DFT results

AM05 gives CuGa2Ru [P4/mmm] an atomic volume of 13.2 Å^3/atom. r2SCAN predicts that AuCa2NRh [P4/mmm] has a ΔEf of -0.81 eV/atom. PBEsol predicts that Ti2TaCu6 [P6/mmm] has a density of states N(E) averaged over approximately EF ± 0.2 eV of 0.491 states/eV per atom, a G_VRH of 76.72 GPa, a VRH Young's modulus of 199.9 GPa, an elastic stiffness coefficient c11 of 307.6 GPa, an elastic stiffness coefficient c12 of 120.3 GPa and an elastic stiffness coefficient c13 of 89.04 GPa. DSH predicts that Ra2YSbO6 [Fm-3m] has a computed band gap of 6.86 eV. HSE06 gives γ-CsI3Pb (+1% biaxial strain in the (001) plane) a computed min. direct gap of 3.291 eV, a strain-induced change in total energy of 0.485 meV per atom and a mean in-plane stress σ∥ (positive = tensile) of 0.165 GPa. HSE06+D3(BJ) predicts that Al2CdI8Zn [P1] has a computed band gap of 3.33 eV. LDA gives CuRh2Sc [P4/mmm] a density of states N(E) averaged over approximately EF ± 0.2 eV of 1.167 states/eV per atom and an average vF of 2.941 10⁵ m/s. PBEsol on HSE06 bands + spin-orbit coupling gives TiSiC2 [P-4m2] (at 1.5 GPa) (remark: doubtful: the differences between the cells may be largely numerical noise or rounding) an orientation-averaged electron mobility at 300 K of 981.8 cm²/(V s), a mobility of electrons within the basal plane at T = 300 K of 633.0 cm²/(V s) and an electron mobility μe in the c direction at 300 K of 1679 cm²/(V s). PBEsol predicts that ordered NbW0.5Mo0.5 [P4/mmm] has a lowest optical phonon frequency at Γ (imaginary shown as negative) of 129.7 cm^-1, an ab-plane electron-phonon resistivity at 300 K of 4.351 μΩ cm, a phonon-limited resistivity along the c axis at 300 K of 4.522 μΩ cm, an electron-phonon coupling strength λ of 0.283 and an electron mean free path at 300 K of 16.18 nm. r2SCAN predicts that ordered Lu2Se1.5S1.5 [Pmc2_1] has a computed min. direct gap of 1.105 eV. LDA predicts that rock-salt FK has a computed band gap of 5.72 eV. When it is measured, the band gap is 10.7 eV (rocksalt). r2SCAN+D3(BJ) predicts that BeCdGe2P4 [I-4] has a computed band gap of 1.26 eV.